First-principles data

| crystal | method | remark | result |
|---|---|---|---|
| P4₂/mnm MoO₂(100) on a Fm3̄m CaS(100) substrate | r²SCAN+rVV10 | this method failed a lab check: work of separation | ideal work of separation (W_sep) 0.606 J/m² |
| Pm3̄m KMgF₃(100) on a Pm3̄m SrTiO₃(100) substrate, fit 3 | r²SCAN+rVV10 | - | ideal work of separation (W_sep) 0.768 J/m²; minimum atom–atom distance between film and substrate 2.15 Å; interfacial dipole -0.126 eV |
| I4₁/amd MoB(001) on a P4̄m2 AlInP₂(100) [zincblende (110)] substrate | r²SCAN+rVV10 | this method failed a lab check: work of separation | ideal work of separation (W_sep) 1.86 J/m² |
| P3̄m1 MgCl₂(0001) on a Cmcm CaSO₄(100) substrate | r²SCAN+rVV10 | - | ideal work of separation (W_sep) 0.224 J/m²; minimum atom–atom distance between film and substrate 3.18 Å; interfacial dipole -0.148 eV |
| Cm ScAl₃N₄(010) [wurtzite (11-20)] on a 4H SiC(112̄0) substrate | r²SCAN+rVV10 | - | ideal work of separation (W_sep) 4.33 J/m²; minimum atom–atom distance between film and substrate 1.77 Å; interfacial dipole -2.49 eV |
| Fm-3m LaTe(100) on Fm-3m LiF(100) | r²SCAN+rVV10 | this method failed a lab check: work of separation | ideal work of separation (W_sep) 0.254 J/m² |
| P4/mbm Ta₃B₂(110) on a Cmc2₁ Si₂N₂O(010) substrate | r²SCAN+rVV10 | this method failed a lab check: work of separation | ideal work of separation (W_sep) 2.97 J/m² |
| P63/mmc Ti(0001) on F-43m BN(111)B, fit 2 | r²SCAN+rVV10 | this method failed a lab check: work of separation | ideal work of separation (W_sep) 4.61 J/m² |
| C2/m CuAl(101̄) on a P6₃mc GaN(101̄0) substrate | r²SCAN+rVV10 | this method failed a lab check: work of separation | ideal work of separation (W_sep) 2.20 J/m² |
| Fd3̄m Si(110) on a Cmc2₁ Bi₂SiO₅(110) substrate, fit 2 | r²SCAN+rVV10 | - | ideal work of separation (W_sep) 2.18 J/m²; minimum atom–atom distance between film and substrate 1.65 Å; interfacial dipole 1.62 eV |
| NiAl(110) on Al-ended Nb2AlC(0001) (211 MAX structure) | r²SCAN+rVV10 | - | separation work 3.19 J/m²; work of adhesion (capped at twice the metal surface energy) 3.19 J/m²; contact angle 53.3 °; interface spacing 2.11 Å |
| Pm3̄m KMgF₃(100) on an I4/mmm K₂MgH₄(001) substrate | r²SCAN+rVV10 | - | ideal work of separation (W_sep) 1.22 J/m²; minimum atom–atom distance between film and substrate 1.96 Å; interfacial dipole 1.12 eV |
| Fm3̄m NaCl(100) on a Pnma CsPbBr₃(010) substrate | r²SCAN+rVV10 | - | ideal work of separation (W_sep) 0.230 J/m²; minimum atom–atom distance between film and substrate 3.00 Å; interfacial dipole -0.470 eV |
| TiN(001) on a LiNbO₃(112̄0) substrate | r²SCAN+rVV10 | this method failed a lab check: a work of adhesion's change between two substrates | separation work 1.67 J/m²; work of adhesion (capped at twice the metal surface energy) 1.67 J/m²; contact angle 93.7 ° |
| Fm3̄m K₂O(110) on a R3̄m KPrO₂(101̄4) substrate | r²SCAN+rVV10 | - | ideal work of separation (W_sep) 0.737 J/m²; minimum atom–atom distance between film and substrate 2.35 Å; interfacial dipole -1.12 eV |
| Im3̄m W(110) on a Fm3̄m MgS(100) substrate | r²SCAN+rVV10 | this method failed a lab check: work of separation | ideal work of separation (W_sep) 1.30 J/m² |